First-principles data

crystal, space group, theory, computed E_gap [eV], experiment
rutile TiO2, P42/mnm, DFT (LDA), 1.80, band gap 3.02 eV (rutile)
zinc-blende SiGe, -, PW91, 0.57, "Si0.5Ge0.5 (alloy, amorphous): optical gap 1.43 eV (film, hydrogenated a-Si,Ge:H, about 50 at.% Ge, magnetron sputtered, Tauc plot)"